First-principles data

[r²SCAN molecular dynamics] rearranged form of amorphous InGaZnO4 with OH, then modified (OH replaced by Cl: 5.2 per nm²), recoil ejection of GaCl from the surface, kick along the outward normal to the group GaCl as a whole with ligands that it shared with its neighbours, which has 3 Ga-O and 1 Cl-In bonds to the surface and whose Ga lies 3.27 Å below the highest atom, 1.16 nm² cell at 0 K, one trajectory after a recoil of 15.49 eV (remark: a learned potential made the glass): magnetisation integrated within the GaCl group's atomic spheres at t = 97.3 fs = 0.51 Bohr magnetons, magnetisation integrated within the GaCl group's atomic spheres at t = 119.8 fs = 0.39 Bohr magnetons, magnetisation integrated within the GaCl group's atomic spheres at t = 145.3 fs = 0.19 Bohr magnetons, magnetisation integrated within the GaCl group's atomic spheres at t = 172.3 fs = 0.03 Bohr magnetons, magnetisation integrated within the GaCl group's atomic spheres at t = 199.3 fs = 0.00 Bohr magnetons